Calculated properties

Formula	Symmetry	System	Method	Result
FeNO2Sr	P4/mmm, No. 123	under 7.5 GPa	SevenNet-l3i5 (machine-learned potential)	volume 11.3 Å³/atom
CaSb2Zr	R-3m, No. 166	using the CaZrBi2 cell parameters	PBE	calculated band gap 0.00 eV